{"compound": "Hf4Ru5Zn intermetallic", "space_group": "P4/mmm, #123", "method": "r2SCAN meta-GGA", "elastic stiffness constant C33 [GPa]": 395.1, "elastic stiffness constant C44 [GPa]": 83.65, "Poisson's ratio νH in the Hill approximation": 0.284, "longitudinal sound speed in the polycrystalline material [km/s]": 5.127, "transverse elastic wave velocity in the polycrystal [km/s]": 2.816, "θD^el [K]": 369.6}
{"compound": "cesium silver cobalt chloride Cs2AgCoCl6", "space_group": "P-3m1, #164", "system": "in the Rb2AgCoCl6 lattice", "method": "r2SCAN meta-GGA", "elastic stiffness constant C33 [GPa]": 33.95, "elastic stiffness constant C44 [GPa]": 1.32, "Poisson's ratio νH in the Hill approximation": 0.326}
{"compound": "Sc3Sb2Te", "space_group": "P-3m1, #164", "method": "DFT (PBEsol)", "elastic stiffness constant C33 [GPa]": 104.0, "elastic stiffness constant C44 [GPa]": 58.09, "Poisson's ratio νH in the Hill approximation": 0.260, "longitudinal sound speed in the polycrystalline material [km/s]": 4.651, "transverse elastic wave velocity in the polycrystal [km/s]": 2.650, "θD^el [K]": 301.9}
{"compound": "barium lead sulfide Ba2PbS3", "space_group": "P-3m1, #164", "method": "r2SCAN meta-GGA", "elastic stiffness constant C33 [GPa]": 72.47, "elastic stiffness constant C44 [GPa]": 36.64, "Poisson's ratio νH in the Hill approximation": 0.272, "longitudinal sound speed in the polycrystalline material [km/s]": 4.022, "transverse elastic wave velocity in the polycrystal [km/s]": 2.253, "θD^el [K]": 237.9}
{"compound": "MgPd5Al4 intermetallic", "space_group": "P4/mmm, #123", "method": "DFT (PBEsol)", "elastic stiffness constant C33 [GPa]": 168.3, "elastic stiffness constant C44 [GPa]": 78.71, "Poisson's ratio νH in the Hill approximation": 0.354, "longitudinal sound speed in the polycrystalline material [km/s]": 5.227, "transverse elastic wave velocity in the polycrystal [km/s]": 2.487, "θD^el [K]": 342.0}
{"compound": "Hf4NbN4", "space_group": "I4/m", "method": "r2SCAN meta-GGA", "elastic stiffness constant C33 [GPa]": 499.5, "elastic stiffness constant C44 [GPa]": 133.6, "Poisson's ratio νH in the Hill approximation": 0.249, "longitudinal sound speed in the polycrystalline material [km/s]": 6.012, "transverse elastic wave velocity in the polycrystal [km/s]": 3.476, "θD^el [K]": 494.1}
{"compound": "Al2Zn2S2Se3", "space_group": "P-3m1, #164", "method": "DFT-LDA", "elastic stiffness constant C33 [GPa]": 78.04, "elastic stiffness constant C44 [GPa]": 15.69, "Poisson's ratio νH in the Hill approximation": 0.295}
{"compound": "Ti4AlGeC2", "space_group": "P-6m2", "method": "r2SCAN meta-GGA", "elastic stiffness constant C33 [GPa]": 303.2, "elastic stiffness constant C44 [GPa]": 124.9, "Poisson's ratio νH in the Hill approximation": 0.191, "longitudinal sound speed in the polycrystalline material [km/s]": 8.107, "transverse elastic wave velocity in the polycrystal [km/s]": 5.013, "θD^el [K]": 690.0}